compound  system  theory  shortest F-Mo distance [Å]  Bader charge of the F solute [e]  expansion normal to the boundary, relative to the clean one [Å]
F-decorated Σ5 (210)[001] symmetric tilt grain boundary in bcc Mo  substituting for Mo, 1.13 solute atoms per nm²  DFT-r2SCAN  2.22  -0.82  -0.06